Computed values

According to rev-vdW-DF2, the (100) surface of CaPt3P (I4mm) (8.0 Å film) has a vacuum work function of 4.21 eV.

According to DFT (PBEsol), the (100) surface of Mo4Cr3 (I4/mmm) (6.0 Å film) has a vacuum work function of 4.11 eV.